Q: What does r²SCAN give for AlAsCr2O8 (Imm2, #44)?
A: The maximum atomic magnetic moment μ_max is 1.77 Bohr magnetons, the magnetization is 0.42 T, the magnitude of the spin polarisation P at the Fermi energy is 100 % and the ferromagnetic stabilization energy relative to the lowest competing magnetic order is 26.3 meV per magnetic atom.

Q: What does r²SCAN give for MnRu (Pm-3m, #221)?
A: The mean atomic volume is 13 Å^3/atom.

Task: estimate the HSE06 result for AsCdCs (Cmcm, #63).
Answer: theoretical direct band gap 0.81 eV

Task: estimate the r²SCAN result for KO6TaU (Cmme, #67).
Answer: magnetic moment per atom 0.0 μ_B/atom

Q: What does r²SCAN give for LaO6OsSr2 (Pc, #7)?
A: The mean atomic volume is 15 Å^3/atom.

Q: What does r²SCAN give for Cd4InSm (F-43m, #216)?
A: The mean atomic volume is 24 Å^3/atom.

Task: estimate the r2SCAN+D4 result for B4Cl4S6 (P1, #1).
Answer: volumetric mass density 1.87 g/cc

Q: What does r²SCAN give for UPt2GaSi (P4/nmm)?
A: The maximum atomic magnetic moment μ_max is 2.43 Bohr magnetons, the magnetization is 0.00 T, the magnitude of the spin polarisation P at the Fermi energy is 0.0 % and the ferromagnetic stabilization energy relative to the lowest competing magnetic order is -16 meV per magnetic atom.

Q: What does PBE give for Co3Ni (P63/mmc)?
A: The mean atomic volume is 11 Å^3/atom.

Task: estimate the HSE06 result for Rb2MgCrF6 (Cmc21).
Answer: HSE06 band gap reduction on ferromagnetic spin alignment 0.06 eV and HSE06 energy gap of the FM spin configuration 3.90 eV

Task: estimate the r²SCAN result for As2CsFeZn (Pmma, #51).
Answer: volumetric mass density 5.37 g/cc, cohesion energy 2.94 eV per atom and total DOS at the Fermi energy 0.239 per eV per atom

Task: estimate the r²SCAN result for Li2ZrO3 (C2/m).
Answer: enthalpy of formation -2.9 eV per atom
Experimentally, Li2ZrO3 (C2/c) has a formation enthalpy of -1757.3 kJ/mol (298 K).

Task: estimate the PBE result for AlCa3 (Fm-3m, #225).
Answer: magnetic moment per atom 0.0 μ_B/atom

Q: What does PBE give for LaNi2Ge2 (I4/mmm)?
A: The volumetric mass density is 7.56 g/cc, the E_hull (compound itself excluded from the hull) is 7 meV/atom, the cohesion energy is 4.93 eV per atom and the total DOS at the Fermi energy is 0.85 per eV per atom.

Task: estimate the r2SCAN+rVV10 result for LaNa3Sb2 (I-42d, #122).
Answer: enthalpy of formation -0.8 eV per atom

Task: estimate the r²SCAN result for VOCl2 (Imm2).
Answer: enthalpy of formation -1.9 eV per atom
Experiment gives VOCl2 (Immm) a formation enthalpy of -165 kcal/mol (298 K).

Task: estimate the r2SCAN+rVV10 result for PtRb2Se5 (P2_1/m, #11).
Answer: theoretical energy gap 0.8 eV

Q: What does r²SCAN give for Ni3SiH (Pm-3m)?
A: The modulus of rigidity is 81 GPa and the Young's modulus is 218 GPa.

Task: estimate the r2SCAN+rVV10 result for InTaS2 (P3m1).
Answer: mean atomic volume 25 Å^3/atom

Q: What does r²SCAN give for CaGe3Pt (I4mm, #107)?
A: The volumetric mass density is 7.60 g/cc, the cohesion energy is 4.47 eV per atom and the total DOS at the Fermi energy is 0.28 per eV per atom.

Task: estimate the r²SCAN result for Hf4IrOs3 (I4/mmm, #139).
Answer: mean atomic volume 17 Å^3/atom

Q: What does r²SCAN give for beta-HfMo2O8?
A: The volumetric mass density is 5.83 g/cc, the E_hull (compound itself excluded from the hull) is -6 meV/atom and the cohesion energy is 6.22 eV per atom.

Task: estimate the r2SCAN+rVV10 result for Bi2F17Na2V3 (P-1, #2).
Answer: enthalpy of formation -3.0 eV per atom

Task: estimate the r²SCAN result for RuTa3 (Pm-3n, #223).
Answer: modulus of rigidity 102 GPa and Young's modulus 268 GPa

Task: estimate the r²SCAN result for HIrTi (P4/mmm, #123).
Answer: magnetic moment per atom 0.0 μ_B/atom

Q: What does LDA against the same structure give for hexagonal CsF3Ni (P6_3/mmc, #194) (compare: structure)?
A: The LDA energy above the lower-energy polymorph in the trial report is 21 meV/atom.

Task: estimate the r2SCAN+rVV10 result for K2P2Pd (Cmcm, #63).
Answer: magnetic moment per atom 0.0 μ_B/atom

Q: What does HSE06 give for Ba2Be2O(BO3)2 (P312)?
A: The theoretical direct band gap is 5.82 eV.

Task: estimate the PBE result for CeCs2F6 (P-3m1, #164).
Answer: volumetric mass density 4.29 g/cc, E_hull (compound itself excluded from the hull) -14 meV/atom and cohesion energy 4.79 eV per atom

Task: estimate the r2SCAN+U result for FrFeSn2O6 (P2/m).
Answer: volumetric mass density 5.41 g/cc and E_hull (compound itself excluded from the hull) 39 meV/atom

Task: estimate the r²SCAN result for Tc3Pd (P63/mmc).
Answer: enthalpy of formation -0.1 eV per atom

Q: What does PBE give for InLi2 (Cmcm, #63)?
A: The mean atomic volume is 19 Å^3/atom.